Task: estimate the PBEsol result for tetragonal Hf1 Ni2 Si2 in I4/mmm (uniaxially strained by +0.75% along [100]).
Answer: volume 13.3 Å³ per atom

Task: estimate the PBEsol result for tetragonal Ag1 P2 Zr1 in P4/nmm (remark: without LO-TO splitting).
Answer: highest zone-center phonon 345 cm⁻¹

Task: estimate the r2SCAN result for K2NaTa3O9 in P-3m1 (-1.6% biaxial strain in the (0001) plane).
Answer: volume 12.4 Å³ per atom

Task: estimate the r2SCAN+D3(BJ) result for monoclinic C10H16N2O3Te4 in C2/c.
Answer: formation energy -0.06 eV per atom

Task: estimate the r2SCAN+rVV10 result for trigonal Ir3 Mo1 Si5 in P3m1.
Answer: formation energy -0.47 eV per atom

Q: What does PET-OMAD-S (machine-learned potential) give for trigonal Pd1 Pt1 Se1 Te3 in P3m1?
A: The volume is 22.8 Å³ per atom.

Task: estimate the PBEsol result for monoclinic Ag1 Ca1 Pd1 Sn2 in C2.
Answer: density of states within about 0.4 eV of the Fermi level 0.404 states/eV per atom and energy relative to the I-4m2 order -30.07 meV/atom

Task: estimate the PBEsol result for LaZnPO in R-3m.
Answer: formation energy -1.94 eV per atom

Q: What does TASK give for hexagonal B1 I3 in P6_3/m (2 GPa) (remark: doubtful)?
A: The hole mass (harmonic mean over directions) is 1.345 m_e.

Q: What does r2SCAN+rVV10 give for rhombohedral C4 Cl3 Co1 Ge1 O4 in R3?
A: The calculated band gap is 3.29 eV.

Q: What does PET-OMat-S (machine-learned potential) give for tetragonal Cd1 Co1 Mn1 Si1 in P4mm ((100)-plane biaxial strain: +1.2%)?
A: The volume is 13.7 Å³ per atom.

Task: estimate the PBEsol+DMFT result for orthorhombic Ni3 Sb2 in Ibam (fixed Pd3Sb2 cell).
Answer: largest lasting moment of a d shell in the paramagnet 0.099 μB, largest instantaneous moment of a d shell 1.003 μB and mass enhancement of the quasiparticles 1.478